Within PBEsol ΔSCF on HSE06 geometries, a Si atom (bonded to 4 O at 1.57 to 1.71 Å; 3.2 Å from the defect's centre; 2.0 Å into the amorphous SiO2 from the interface) at a Si dangling bond (backed by three C) (charge +1; 0.6 Å into the 4H-SiC from the interface) in a stack of SiO2/4H-SiC(1-100) interface (remark: atoms' shifts narrowly missed their lab check; one small model of the interface; the frozen core made Si's shifts 12% too large in test molecules; includes this model's interface dipole) is found to have a core-level Si 2p binding-energy shift (relative to the mean line inside the 4H-SiC without the defect) of 3.03 eV, an initial-state part of the Si 2p shift (relative to the mean line inside the 4H-SiC without the defect) of 1.97 eV and a final-state (screening) part of the Si 2p shift (relative to the mean line inside the 4H-SiC without the defect) of 1.06 eV.
Within r2SCAN ΔSCF on HSE06 geometries, a Si atom (bonded to 1 O at 1.68 Å and 3 Si at 2.36 to 2.38 Å; 1.9 Å from the defect's centre; 2.6 Å into the Si from the interface) at a regular Si-Si bond with added Cl (charge 0; spin moment 1 μB; 1.0 Å into the Si from the interface) in a stack of SiO2 on (001) silicon (model 2) (remark: atoms' shifts narrowly missed their lab check; one small model of the interface; the mean of any spin-split line; the named bond stays whole, and another breaks; the frozen core made Si's shifts 12% too large in test molecules) is found to have a core-level Si 2p binding-energy shift (relative to the mean line inside the Si without the defect) of 1.11 eV.
Within HSE06 ΔSCF, a Si atom (bonded to 3 O at 1.71 Å and 1 Hf at 3.13 Å; 1.3 Å from the defect's centre; 1.6 Å into the amorphous SiO2 from the Si/SiO2 interface at the channel's upper face) at an O vacancy (charge 0; 2.2 Å into the amorphous SiO2 from the SiO2/HfO2 interface nearest the channel's upper face) in a stack of HfO2/SiO2 on Si(110) (remark: atoms' shifts narrowly missed their lab check; one small model of the interface; the frozen core made Si's shifts 12% too large in test molecules) is found to have a core-level Si 2p binding-energy shift (relative to the same atom without the defect) of -1.20 eV.